Calculated properties

diffusion of the O interstitial or interstitialcy along the Σ13 (510)[001] symmetric tilt grain boundary in rock-salt TiN by RPBE (remark: not checked against measurements) => defect segregation energy with respect to bulk TiN (negative = bound) -5.73 eV